DFT results

1. the Σ57 (227)[1-10] symmetric tilt grain boundary in bcc Mo: r2SCAN meta-GGA (remark: not checked against measurements; the work of separation may be too high; may not be converged) interfacial work of separation 4.49 J/m^2